Simulation summary

With r2SCAN+rVV10, we obtain for initially bare Al(110), after adsorbing 6.7 Cl per nm² (0.90 nm² cell) (remark: from a provisional projection) an initial mean ICOHP of intact Al–Al backbonds, surface Al later bonded to 1 added Cl of -2.21 eV and a final-state average ICOHP of the unbroken back bonds to Al of surface Al atoms having 1 added Cl neighbors of -2.08 eV.